DFT results

r2SCAN+D3(BJ) run on RuIr2CuAl4 (P4mm, tetragonal) finished: formation energy = -0.81 eV atom⁻¹
WC run on AlZr2Ti (P4/mmm), on the lattice of MgZr2Ti finished: theoretical Eg = 0.00 eV
HSE06+BSE run on LiAl2TaO6 (Pnnm, orthorhombic) finished: lowest direct exciton binding energy = 1.095 eV, energy of the lowest optically active exciton = 4.820 eV, real part of the complex refractive index at 589 nm with excitonic effects = 2.047
MS1 run on Al6WO12 (R-3, rhombohedral) finished: average volume per atom = 9.1 Å3/atom
LDA run on Pb2Sn2Se2TeS (Cm), -1.6% uniaxial strain along [010] (remark: doubtful: the cells may differ in a second way, such as a distortion that only some of them made, so their differences needn't come from the stated change) finished: theoretical Eg = 0.28 eV
N12 run on Na2TlInBr4 (P2/m, monoclinic) finished: direction-averaged hole mass mh (harmonic mean) = 0.859 m_0, Hill shear modulus = 8.01 GPa, aggregate Young's modulus Y (VRH) = 21.01 GPa, Poisson's ratio (Voigt–Reuss–Hill average) = 0.313, longitudinal sound velocity vl (polycrystalline) = 2.546 km s⁻¹
PBEsol run on NaRa2O6Br (Fm-3m, cubic), -1.5% biaxial strain in the (001) plane finished: frequency of the lowest Γ-point optical mode (negative values denote imaginary frequencies) = 90.78 cm-1
PET-OMat-S (machine-learned potential) run on Cd3MgS3Se (R3m, rhombohedral) (remark: without LO-TO splitting) finished: highest optical phonon frequency at Γ = 311 cm-1
TM run on Sc2InO (R-3m) finished: average volume per atom = 16.7 Å3/atom
PBEsol run on Mo2Ru3Ni (P-6m2, hexagonal), +4.5% shear strain between [11-20] and [1-100] finished: average nearest-neighbor distance = 2.603 angstrom, min. Ru–1NN distance = 2.555 angstrom, first-shell Ru bond distance (max.) = 2.774 angstrom
PBEsol run on Zr3NbAl2C2 (P3m1, trigonal) finished: formation energy = -0.68 eV atom⁻¹
PBEsol run on PrCu2B2 (Fmmm, orthorhombic) finished: density ρ = 7.951 g/cm³, average nearest-neighbor distance = 2.152 angstrom, Cu–neighbour distance averaged over the 4 closest atoms = 2.277 angstrom
r2SCAN+SOC run on LaAg2Sn2 (I4/mmm, tetragonal) finished: average volume per atom = 24.7 Å3/atom
PBEsol run on La2Zn2GeSn (P-6m2, hexagonal) finished: average volume per atom = 23.9 Å3/atom
PBEsol run on MgZn3Se3Te (Amm2, orthorhombic), +1.5% biaxial strain in the (001) plane finished: frequency of the lowest Γ-point optical mode (negative values denote imaginary frequencies) = 47.64 cm-1
HSE06 run on Mg2YAs2 (P-3m1, trigonal) finished: average DOS within approximately ±0.2 eV of the Fermi level = 0.265 states/eV per atom
r2SCAN run on Ru2GeAl (P4/mmm, tetragonal) finished: density ρ = 9.385 g/cm³, average nearest-neighbor distance = 2.578 angstrom, lattice parameter a = 2.992 angstrom, c = 5.966 angstrom, average of the 14 shortest interatomic distances from the Al site = 2.773 angstrom
HSE06 run on Ag2Li2SrP2 (R-3m, rhombohedral), on the lattice of Na2Li2SrP2 finished: theoretical smallest direct gap = 0.650 eV
PBEsol run on Sr2MnSnO6 (I4/m, tetragonal), +2.4% biaxial strain in the (001) plane, other dimensions held finished: magnetization M = 0.30 Bohr magnetons per atom
HSE06 run on Ag2Al2SeS3 (C2, monoclinic) finished: density ρ = 4.160 g/cm³, average nearest-neighbor distance = 2.354 angstrom, lattice parameter a = 11.96 angstrom, cell parameter along the b axis = 5.769 angstrom, c = 5.851 angstrom, conventional unit-cell parameter β = 118.4 °
PBEsol run on Y2IrNiB2N2 (P-4m2, tetragonal) finished: frequency of the lowest Γ-point optical mode (negative values denote imaginary frequencies) = 122.1 cm-1, ρab (phonon-limited, 300 K) = 26.12 μΩ·cm, ρc (phonon-limited, 300 K) = 18.29 μΩ·cm, electron-phonon coupling strength λ = 0.493, electronic mean free path at T = 300 K = 7.390 nm
LDA run on InGaAlSbP4 (Pm, monoclinic) finished: average DOS within approximately ±0.4 eV of the Fermi level = 0.155 states/eV per atom, ω_max(Γ) of the simulation cell = 408.4 cm-1
HSE06 run on Sr2ScAuO6 (Fm-3m, cubic) (remark: doubtful) finished: direction-averaged hole mass mh (harmonic mean) = 2.416 m_0
r2SCAN run on CdAs2PbO6 (R3) finished: formation energy = -1.15 eV atom⁻¹